Calculated properties

r2SCAN meta-GGA run on BaPtO3 (P63cm) finished: convex hull distance ΔE_hull = 0.0 meV per atom, energy of cohesion = 4.99 eV per atom, density = 8.15 g/cm^3, ΔEf with SOC = -1.752 eV per atom